First-principles data

According to PET-OMAD-S (machine-learned potential), a (100)-oriented orthorhombic OsB2 surface (7.2 Å film) has a surface energy σ of 2.73 J m-2.

According to EAM (force field), a (100)-oriented TaWMo surface (space group I4mm, No. 107) (6.4 Å film) has a surface energy σ of 2.64 J m-2.

According to DFT-LDA, a (100)-oriented In2AlAs3 surface (space group Imm2, No. 44) (4.2 Å film) (remark: doubtful: it includes the strain energy of another functional's geometry) has a surface energy σ of 0.61 J m-2.

At the DFT (PBE) level, a (100)-oriented Ga2AlNP2 surface (space group Imm2, No. 44) (7.3 Å film) shows a surface energy σ of 0.76 J m-2.

At the r2SCAN+SOC level, the (11-20) surface of Mg2Zn2S3Se (space group P3m1) (5.9 Å film) (remark: doubtful: it includes the strain energy of another functional's geometry) shows a surface energy σ of 0.57 J m-2.

At the DFT-LDA level, the (11-20) surface of TiP (space group P63/mmc) (5.2 Å film) (remark: doubtful: it includes the strain energy of another functional's geometry) shows a surface energy σ of 2.12 J m-2.

According to DFT (PBEsol), a (110)-oriented zinc-blende BP surface (space group F-43m, No. 216) (9.6 Å film) has a surface energy σ of 2.19 J m-2.

At the RPBE level, a (110)-oriented HfTiSi4 surface (space group F222, No. 22) (8.5 Å film) (remark: doubtful: it includes the strain energy of another functional's geometry) shows a surface energy σ of 2.03 J m-2.

At the PET-OMat-S (machine-learned potential) level, the (10-10) surface of CoCu (space group P63/mmc) (6.4 Å film) shows a surface energy σ of 1.80 J m-2.

At the DFT-LDA level, a (11-20)-oriented alpha-GeTe surface (6.3 Å film) shows a surface energy σ of 0.54 J m-2.

At the DFT (PBE) level, the (100) surface of Zr2Zn (space group I4/mmm) (4.9 Å film) shows a surface energy σ of 1.64 J m-2.

At the DFT-LDA level, the (110) surface of MnCuCdAl (space group P4mm) (8.0 Å film) (remark: doubtful: it includes the strain energy of another functional's geometry) shows a surface energy σ of 1.57 J m-2.

At the DFT (PBE) level, a (010)-oriented ScCoSi surface (space group Pnma, No. 62) (4.0 Å film) shows a surface energy σ of 1.92 J m-2.

At the DFT (PBEsol) level, a (10-10)-oriented anti-CdI2-type Ta2C surface (10.7 Å film) shows a surface energy σ of 3.93 J m-2.

At the RPBE level, the (110) surface plane of tetrataenite (NiFe) (3.5 Å film) (remark: doubtful: it includes the strain energy of another functional's geometry) shows a surface energy σ of 2.43 J m-2.

According to PET-OMAD-S+D3(BJ) (machine-learned potential), the (11-20) surface of InGaPAs (space group P3m1) (8.3 Å film) has a surface energy σ of 0.87 J m-2.